First-principles data

InGa3Te2Se2 (space group Cm), -2% uniaxial strain along [010] by HSE06+D3 → longest Ga bond length in the first coordination shell 2.620 angstrom, average Poisson strain 0.324 %
In3Ga3NP4As (space group P1), +1.5% biaxial strain in the (010) plane by hybrid DFT (HSE06) → longest Ga bond length in the first coordination shell 2.426 angstrom, strain perpendicular to the (010) plane -1.066 %
Ni₃AgCuGa₃ (space group Pmm2), under biaxial strain of -1.5% in the (100) plane by DFT (r2SCAN) → longest Ga bond length in the first coordination shell 2.789 angstrom, strain perpendicular to the (100) plane 1.853 %
Ga₃Al₂P₄Sb (space group Imm2), under biaxial strain of +3% in the (001) plane by hybrid DFT (HSE06) → longest Ga bond length in the first coordination shell 2.599 angstrom, strain perpendicular to the (001) plane -2.773 %
InGaSbAs (space group Cm), under an applied pressure of 2 GPa by DFT (r2SCAN) → longest Ga bond length in the first coordination shell 2.685 angstrom, ΔV/V0 -3.364 %
Ga₂Al₄P₅As (space group Cm), under biaxial strain of +2% in the (001) plane by DFT (r2SCAN) → longest Ga bond length in the first coordination shell 2.447 angstrom, strain perpendicular to the (001) plane -1.487 %
Mg₆Pd₂AlGa (space group Pmm2) by DFT (r2SCAN) → longest Ga bond length in the first coordination shell 3.005 angstrom
Mg2Co2Ga3 (space group C2/m), -1% biaxial strain in the (001) plane by DFT (r2SCAN) → longest Ga bond length in the first coordination shell 3.124 angstrom, strain perpendicular to the (001) plane 0.906 %
ordered Ag₂In₀.₅Ga₀.₅ (space group Cmcm) by DFT (r2SCAN) → longest Ga bond length in the first coordination shell 2.938 angstrom
InGa₂AlAs₄ (space group Pm), under uniaxial strain of +1.5% in the [100] direction by DFT (r2SCAN) → longest Ga bond length in the first coordination shell 2.524 angstrom